Simulation summary

Calculations on a tungsten vacancy near the interface of amorphous HfO2 on monolayer WS2 (interface 2, 3.1 Å into the single-layer WS2, bonded to 6 S) with HSE06+D3(BJ) (remark: one site in one model; the carrier is trapped on other atoms nearby; this method missed its lab check) yield an isotropic part of the 183W hyperfine tensor at the atom with the largest spin, charge state -3 of -11.3 MHz.